Simulation summary

compound, symmetry, functional, elastic tensor component C44 [GPa], Poisson's ratio (Voigt–Reuss–Hill average), vL (polycrystal) [km/s], shear sound speed (polycrystalline) [km/s], Debye temperature (elastic) [K]
PdCo3Ni4Ge4, P3m1, MACE-MPA-0 (machine-learned potential), 34.07, 0.393, 4.105, 1.722, 249.8